Ge8Si7C (Cm), -2.4% uniaxial strain along [001], other dimensions held; GFN1-xTB (tight binding) (remark: doubtful: the gap is so narrow that the bands may be crossed or inverted); computed direct band gap: 0.058 eV
Co6Fe5Pt (Pmmm, no. 47); DFT-LDA; longest center-to-vertex distance in the Fe coordination polyhedron: 2.898 Å
Co2Cu2AlGaAs2 (Pm), +2.4% biaxial strain in the (100) plane, other dimensions held; r2SCAN meta-GGA; computed electronic band gap: 0.0 eV
Ag9InSbSn (P4mm, no. 99), uniaxial strain ∥ [110]: +1.6%; SevenNet-l3i5 (machine-learned potential); volume: 20 Å^3/atom
Al2As2In3Sb3 (Imm2, no. 44); DFT (PBE); E_f: -0.2 eV per atom
ordered Cd0.8Hg0.2S (I-4, no. 82); DFT (PBEsol); K_0: 61 GPa
F10FeO2Sn3 (C2/m, no. 12); r2SCAN meta-GGA; largest atomic spin magnetic moment: 4.230 Bohr magnetons
ordered Sn0.5Ge0.5S2 (P2/m, no. 10); PET-OMat-S+D3(BJ) (machine-learned potential); volume: 21 Å^3/atom
K4SnS4 (P-43m); revPBE; E_f: -0.9 eV per atom
Ge2Pd3Pt2V3 (P3m1, no. 156); r2SCAN meta-GGA; mass density: 9.624 g/cm^3; nearest-neighbor distance averaged over all atoms: 2.506 Å; unit cell dimension a: 4.050 Å; length of lattice vector c: 12.24 Å; V-site bond distance averaged over the first neighbor shell: 2.665 Å
CaAl2TiO6 (R32); MACE-MPA-0 (machine-learned potential); volume: 10 Å^3/atom
HfNb2TiO8 (Pm), at 4 GPa; PET-MAD-S 1.6 (machine-learned potential); volume: 11 Å^3/atom
ordered MgTe0.5Se0.5 (P-6m2, no. 187); DFT (PBE); computed direct band gap: 1.290 eV
O3PbZr (P4mm, no. 99), +1% biaxial strain parallel to (001); DFT (PBEsol) (remark: without LO-TO splitting); highest Γ-point phonon frequency: 548 1/cm
As2S4Sn (Pnma, no. 62); r2SCAN meta-GGA; conduction-band effective mass: 0.28 mₑ
MoW2 (Fmmm, no. 69), uniaxial strain ∥ [100]: +1.5%; EAM (force field); strain energy E_s: 4.240 meV/atom; uniaxial stress (tension positive): 5.668 GPa
AsCl9Cs3Sb (P3m1, no. 156); TPSS; volume: 35 Å^3/atom
ordered Ga0.25Al0.75N (Cm, no. 8), Cm site ordering, fraction of unlike pairs = 46%; WC (remark: doubtful: it includes the strain energy of another functional's geometry); E_f: -1.4 eV per atom
O3SnZn (C2/m, no. 12), uniaxial strain ∥ [010]: +3.6%; rigid-ion Morse (force field); strain energy E_s: 10.82 meV/atom; uniaxial stress (tension positive): 7.819 GPa
GeSi5 (P3m1); WC; E_f: 0.0 eV per atom
MgCdZn3Te5 (R3m); DFT (PBEsol); conduction-band effective mass: 0.08 mₑ
CuFeI4 (Cm); DFT-LDA (remark: doubtful); softest optical mode frequency at q = 0 (negative if unstable): 21.86 1/cm
AlCGaO (P3m1, no. 156), pressure: 20 GPa; MS2 (remark: doubtful: the average over energy may be far from the value at the Fermi level itself, and can even change the other way); electronic density of states near the Fermi level (within about 0.2 eV): 0.071 states/eV per atom
AlGaIn2N4 (Pm, no. 6); HSE06@PBE; computed electronic band gap: 1.7 eV